amorphous SiO2 with 4.1 × 10¹⁴ OH groups/cm², reaction (O)2Al(OiPr)* + H2O → (O)2Al(OH)* + iPrOH (co-reactant's ligand exchange; following O-H* + AlMe2(OiPr) → O-AlMe(OiPr)* + CH4 and then O-H* + O-AlMe(OiPr)* → (O)2Al(OiPr)* + CH4; the grafted Al is bonded to two O, one OH and one Si of the surface), 1.45 nm² surface cell / RPBE//r²SCAN+rVV10 (remark: r2SCAN+rVV10 missed its lab check on barriers; one patch of a glass that a learned potential made) / E(TS) − E(adsorbed reactants) 0.33 eV / saddle-point energy relative to the reactant asymptote -0.41 eV / reverse barrier height measured from the adsorbed product state 0.60 eV / overall kinetic barrier (largest E_later − E_earlier over all pairs of states, counting desorption) 0.91 eV